DFT results

optB88-vdW//r2SCAN+rVV10 predicts that the reaction [C5H7O2]* + HfCpCl3 → Cl* + [C5H7O2]Hf(C5H5)Cl2 (HfCpCl3 = trichloro(cyclopentadienyl)hafnium) at a full inhibitor layer of acetylacetone (enol) (bound by Hacac + NH2* → C5H7O2* + NH3; 3.4 per nm²), less one molecule per cell, on a-Si₃N₄ with 4.3 NH₂/nm² and 4.3 NH/nm² (1.16 nm² supercell) (remark: not checked against measurements; its edge-sharing tetrahedra may be unusually reactive; one patch of a glass that a learned potential made; the slab has a lower form) has a transition-state energy (relative to the separated reactants) of 1.13 eV, an activation barrier (from the adsorbed state) of 2.27 eV, a reaction energy (from the separated reactants to the adsorbed products) of -1.24 eV and a reaction energy (from the separated reactants to the separated products) of -0.05 eV.